DFT results

GGA-PBEsol gives tetragonal LaScGa$_{2}$ intermetallic (space group #123) (-0.5% uniaxial strain parallel to [001]) (remark: without LO-TO splitting) a top zone-centre optical mode of 202 1/cm. r²SCAN predicts that tetragonal RuCu$_{4}$Al$_{5}$ intermetallic (space group #123) has a DOS within ~0.2 eV of E$_{F}$ of 0.187 states/eV per atom. LDA predicts that tetragonal Ba$_{2}$NbS$_{2}$Se$_{2}$ (space group #139) has a formation energy of -1.73 eV/atom. optB88-vdW gives tetragonal MoPd$_{2}$ intermetallic (space group #139) a DOS within ~0.2 eV of E$_{F}$ of 0.929 states/eV per atom and a Fermi velocity averaged over the Fermi surface of 2.031 10⁵ m/s. mBEEF predicts that K2Na2Mg3ZnP4 (space group Fmm2) has a formation energy referenced to the P4mm phases of KNaMg$_{2}$P$_{2}$ and KNaZn$_{2}$P$_{2}$ of 0.075 meV atom⁻¹. HSE gives orthorhombic erbium tungsten oxide (ErWO$_{4}$) (space group #65) an atomic volume of 12.8 Å³/atom. HSE06+BSE predicts that monoclinic SrZrP$_{2}$O$_{8}$ (space group #12) (in the unit cell of BaZrP$_{2}$O$_{8}$) has an E$_{b}$^exc of the direct-exciton ground state of 1.355 eV, an E$_{X}$ (lowest bright state) of 4.673 eV and a n(589 nm) with excitonic effects of 1.793. PET-MAD-S 1.6 (machine-learned potential) predicts that HfTiCN (space group Pmma) has an atomic volume of 11.0 Å³/atom. r²SCAN gives trigonal Sn$_{4}$Zn$_{2}$S$_{3}$Se$_{3}$ (space group #156) a formation energy of -0.47 eV/atom. SevenNet-l3i5 (machine-learned potential) predicts that orthorhombic KAu$_{2}$PSe$_{4}$ (space group #23) (under 6 GPa pressure) (remark: doubtful: it relaxed to a cell whose proportions differ from the given one's by over 8%; without LO-TO splitting) has a top zone-centre optical mode of 341 1/cm. Stillinger-Weber (force field) predicts that trigonal ordered ZnS$_{0.5}$Te$_{0.5}$ (space group #156) (uniaxial strain ∥ [0001]: +3%, transverse dimensions constant) has a strain energy of 8.169 meV atom⁻¹ and a uniaxial stress σ (positive in tension) of 3.546 GPa. rVV10 predicts that rhombohedral zirconium telluride (ZrTe$_{2}$) (space group #166) (+2.4% uniaxial strain parallel to [11$\bar{2}$0]) (remark: without LO-TO splitting) has a top zone-centre optical mode of 197 1/cm. HSE gives hexagonal Co$_{2}$Ge a min. optical phonon freq. at Γ (imag. as negative) of 83.08 1/cm. r²SCAN predicts that monoclinic magnesium tantalum niobium nitride (Mg$_{4}$TaNbN$_{6}$) (space group #8) has an average electron effective mass of 0.92 m_0. r²SCAN gives orthorhombic barium strontium oxide (Ba$_{2}$SrO$_{3}$) (space group #71) (uniaxial strain ∥ [010]: +3%, transverse dimensions constant) a min. optical phonon freq. at Γ (imag. as negative) of -55.02 1/cm, an average high-frequency dielectric constant of 3.770 and an isotropically averaged refractive index n(λ → ∞) of 1.942. HSE gives tetragonal calcium lead chloride (CaPbCl$_{4}$) (space group #123) a calculated smallest direct gap of 5.061 eV. GGA-PBEsol gives tetragonal strontium zinc oxide (Sr$_{4}$ZnO$_{5}$) (space group #139) a min. optical phonon freq. at Γ (imag. as negative) of -233.9 1/cm, an average high-frequency dielectric constant of 4.273, an isotropically averaged refractive index n(λ → ∞) of 2.067 and a birefringence Δn (n$_{e}$ − n$_{o}$) of 0.009. LDA gives orthorhombic sodium aluminum hydride (NaAlH$_{4}$) (space group #63) an average electron effective mass of 0.73 m_0. HSE06+D3 predicts that rhombohedral TiTeHI (space group #160) (remark: without LO-TO splitting) has a top zone-centre optical mode of 878 1/cm. GGA-PBEsol gives tetragonal beryllium cadmium telluride (BeCd$_{3}$Te$_{4}$) (space group #121) a formation energy of -0.36 eV/atom. r²SCAN gives tetragonal Mg$_{2}$SiGeAs$_{4}$ (space group #82) a crystallographic density D$_{x}$ of 3.880 g/cc, a mean nearest-neighbor separation of 2.433 angstrom, a lattice parameter a of 5.939 angstrom, a c of 10.89 angstrom and a ⟨d$_{NN}$⟩ (As site, 4-fold coordination) of 2.507 angstrom. r²SCAN predicts that NbAl (space group P4/nmm) has a ρ$_{ph}$(300 K) in the ab plane of 28.59 μΩ-cm, a phonon resistivity ρ$_{ph}$ parallel to c at T = 300 K of 43.65 μΩ-cm, a total EPC strength λ of 0.657 and a mean free path of electrons at 300 K of 3.391 nm. SG4 gives delafossite AgAlO2 (space group R-3m) (+3% shear strain between [0001] and [11-20]) an ε(0) of 10.9. r²SCAN gives hexagonal ScTa$_{3}$Zr$_{2}$ intermetallic (space group #189) a DOS within ~0.2 eV of E$_{F}$ of 1.237 states/eV per atom.